Simulation summary

We ran HSE on ordered In0.25Ga0.75As0.25Sb0.75 (Cm) and found that its calculated band gap is 0.0 eV.